Calculated properties

| Compound | Space group | Case | Functional | Remark | Result | measured |
|---|---|---|---|---|---|---|
| HgS2Sn(100) slab | P-1 | film thickness 3.7 Å | r2SCAN | - | average nearest-neighbor distance ⟨d_NN⟩ 2.436 Å; geometric slab thickness excluding atomic radii 2.956 Å; shortest interatomic distance d_min 2.402 Å | - |
| Co2Cu5 | R-3m | - | optPBE-vdW | - | net magnetization 0.4 μB/atom | - |
| Mg3Pd2RuSn3(10-10) slab | P-62m | film thickness 13.1 Å | PBEsol | - | vacuum work function 4.3 eV | - |
| InGa3As4 | P3m1 | Si substituting for In, 1 in 4 | PBEsol+D3 | doubtful: it includes the strain energy of another functional's geometry | substitution energy 0.6 eV | - |
| Be2CdSe3 | Cc | - | WC | doubtful: it includes the strain energy of another functional's geometry | formation energy per atom -0.7 eV per atom | - |
| AuNbS3 | Cmcm | neutral H interstitial, 30-atom cell | OFR2 | - | average DOS within approximately ±0.4 eV of the Fermi level 0.181 states/eV per atom | - |
| CdI2-type S2Si | - | sheet, 2-layer | rMS-RPBEl | - | ionization potential (IP) 6.4 eV | - |
| CHfN2Nb2 | I4mm | - | PET-OMat-S (machine-learned potential) | - | average volume per atom 11 Å³/atom | - |
| YRu2Ga2B | P4/mmm | Ir substituting for Ru, 1 in 8 | r2SCAN | - | substitution energy -0.3 eV | - |
| Al2LiSc2 | P4/mbm | - | HSE12s | - | theoretical band gap 0.0 eV | - |
| AgGeP3Si(010) slab | Cm | film thickness 7.5 Å | WC | - | ionization potential (IP) 5.2 eV | - |
| C4HfSi2W | Cm | - | PBEsol | - | lattice parameter a 5.528 Å; cell length b 3.190 Å; c-axis length 11.03 Å; theoretical density 7.965 g/cc; average nearest-neighbor distance ⟨d_NN⟩ 1.947 Å; mean bond length at the Hf site for 4-fold coordination 2.126 Å | - |
| ordered Rb0.5Li0.5Br(100) slab | Immm | film thickness 10.7 Å | PBEsol | - | electron affinity 1.9 eV | - |
| Zr2InAl | P4/mmm | Si substituting for Al, 1 in 8 | HSE06 | - | average DOS within approximately ±0.4 eV of the Fermi level 0.506 states/eV per atom | - |
| GaRhTiV | F-43m | - | LDA | - | average DOS within approximately ±0.2 eV of the Fermi level 0.341 states/eV per atom; average Fermi velocity 2.091 10⁵ m/s; spin polarization near the Fermi level -58.90 %; largest on-site spin moment 2.015 μB | - |
| CdMgO4Zn2 | P-42m | neutral Cd_Zn center, 32 atoms per supercell, pure elements as reference | LDA | doubtful: it includes the strain energy of another functional's geometry | energy of formation 1.0 eV | - |
| HfO3Sr | Ima2 | - | LDA | doubtful: it includes the strain energy of another functional's geometry | formation energy per atom -3.6 eV per atom | HfO3Sr (monoclinic): formation enthalpy -1783.6 kJ/mol (298 K) |
| Ge3Ti5 | Fmmm | neutral v_Ti center (11-fold site), Ti-rich environment, 32 atoms per supercell | r2SCAN | - | energy of formation 2.6 eV | - |
| ordered Sn0.5Ge0.25Si0.25 | P-6m2 | neutral v_Sn center (next to 3 Ge and 1 Sn), 32 atoms per supercell, pure elements as reference | PBEsol | - | energy of formation 2.3 eV | - |
| ordered Ta0.25Nb1.75N | P3m1 | B_N center (site 2 of 4), site fraction 1/16 | SevenNet-0 (machine-learned potential) | - | substitution energy 0.8 eV | - |
| IMo3Se3 | R-3 | neutral Se_I center, cell size N_atoms = 28 | HSE06 | - | average DOS within approximately ±0.4 eV of the Fermi level 0.403 states/eV per atom | - |
| AlAs4Ga2In | Pmm2 | neutral v_Ga center (site 1 of 2), cell size N_atoms = 32 | PBEsol | - | theoretical E_gap (HOMO-LUMO) 0.000 eV | - |
| AgAuCd4Ga2O8 | C2 | - | SevenNet-0 (machine-learned potential) | - | formation energy per atom -1.0 eV per atom | - |
| HfSe2Te2Ti | Cm | - | PBEsol | doubtful: it includes the strain energy of another functional's geometry | formation energy per atom -1.0 eV per atom | - |
| NaTl2BiI6 | R3 | Te substituting for I (site 1 of 2), 1 in 18 | EV93 | - | total magnetization of the cell 1.002 μB; largest on-site spin moment 0.344 μB | - |
| V2Se3 | C2/m | - | SOGGA | - | average DOS within approximately ±0.2 eV of the Fermi level 0.414 states/eV per atom | - |
| N2VZr | I41/amd | - | HSE06 | not the ground state | largest on-site spin moment 2.150 μB | - |
| AuO2Rh | P63/mmc | - | PBEsol | - | m_h* (harmonic average over directions) 3.610 m_0; polycrystalline shear modulus in the Voigt-Reuss-Hill approximation 50.06 GPa; VRH-averaged elastic modulus E 138.2 GPa; single-crystal elastic constant C11 251.0 GPa; single-crystal elastic constant C12 127.1 GPa | - |
| Cu2S3Zr(110) slab | C2/m | film thickness 10.9 Å | r2SCAN+D3(BJ)-ATM | - | ionization potential (IP) 5.5 eV | - |
| CaIn2SnBi2 | Pmc21 | (110) surface, 8.6 Å film | LDA | doubtful: it includes the strain energy of another functional's geometry | surface energy σ 0.5 J m⁻² | - |
| AsNaSr(110) slab | F-43m | film thickness 10.1 Å | rVV10 | doubtful: it includes the strain energy of another functional's geometry | surface energy σ 0.6 J m⁻² | - |
| BaOsTeO6 | P312 | neutral O vacancy, 27-atom cell, from the pure elements | rSCAN | doubtful: it includes the strain energy of another functional's geometry | energy of formation 3.4 eV | - |